BiMo2F11 [Ibam, No. 72] was studied in r²SCAN+U, where its volume per atom equals 14.4 Å^3/atom.

Ta2Co3Ru3 [Pmmm, No. 47] was studied in r2SCAN, where its volume per atom equals 13.5 Å^3/atom.

CaRh2Al2 [P4/mbm, No. 127] was studied in r2SCAN, where its volume per atom equals 16.1 Å^3/atom.

Pd6PtAu5 [Immm, No. 71] was studied in r2SCAN, where its volume per atom equals 16.0 Å^3/atom.

Within r2SCAN, La2LuSi2 [P4/mbm] is found to have a volume per atom of 26.3 Å^3/atom.

Within r2SCAN, NiRh4ZnIn2 [P4/mmm] is found to have a volume per atom of 14.7 Å^3/atom.

Within r2SCAN, Ba2InTcO6 [Fm-3m] is found to have a volume per atom of 13.9 Å^3/atom.

Hf3V8In [R3m] was studied in r2SCAN, where its volume per atom equals 16.6 Å^3/atom.

Ti2NbRh2Al5 [P4/mbm, No. 127] was studied in r2SCAN, where its volume per atom equals 15.6 Å^3/atom.

ordered Cs1.5Li0.5PuS3 [C2/m, No. 12] was studied in r²SCAN+rVV10, where its volume per atom equals 28.5 Å^3/atom.

Within r2SCAN, YMg3Ag2 [P6/mmm, No. 191] is found to have a volume per atom of 21.6 Å^3/atom.

Rb3NaU3S8 [R-3m, No. 166] was studied in r²SCAN+rVV10, where its volume per atom equals 28.9 Å^3/atom.